Computed values

AlN, Sc-vacancy pair (Sc(Al)–V(N)), charge 0, spin 1/2, about Cs symmetry, nucleus: Al with 3 N at 1.88 to 1.90 Å, 2.93 Å from the atom with the most spin; DD-PBE0 on HSE06 geometries; quadrupole coupling constant CQ(²⁷Al) 10.7 MHz; ∫(ρ↑ − ρ↓) dV over the atom's Voronoi cell 0.043 electrons
alpha-Al2O3 in R-3c, La on Al's site next to interstitial H, charge 0, spin 1/2, about C1 symmetry, nucleus: Al with 6 O at 1.86 to 1.98 Å and 1 H at 1.90 Å, 1.9 Å from the atom with the most spin; hybrid DFT (HSE06) (remark: this charge is never the stable one); quadrupole coupling constant CQ(²⁷Al) 2.26 MHz; EFG asymmetry (Vxx − Vyy)/Vzz 0.87; ∫(ρ↑ − ρ↓) dV over the atom's Voronoi cell 0.004 electrons; s-projected spin magnetization within the atom's PAW sphere -0.003 electrons; integrated d spin density inside the atomic PAW sphere 0.007 electrons
bixbyite Y2O3, Al-Ge pair (Al(Y)–Ge(Y)), charge 0, spin 1/2, on the Y site with 6 O at a mean 2.28 Å and the Y site with 6 O at a mean 2.28 Å, about C1 symmetry, nucleus: Al with 4 O at 1.82 to 1.89 Å, part of the defect, 3.87 Å from the atom with the most spin; DD-PBE0 on HSE06 geometries (remark: this charge is never the stable one); quadrupole coupling constant CQ(²⁷Al) -5.68 MHz; ∫(ρ↑ − ρ↓) dV over the atom's Voronoi cell 0.000 electrons
cubic diamond (C), Al-vacancy pair (Al(C)–V(C)), charge -2, spin 1/2, about C2h symmetry, nucleus: Al with 6 C at 2.00 to 2.02 Å, part of the defect, 2.02 Å from the atom with the most spin; r2SCAN on HSE06 geometries; quadrupole coupling constant CQ(²⁷Al) -3.11 MHz; ∫(ρ↑ − ρ↓) dV over the atom's Voronoi cell 0.024 electrons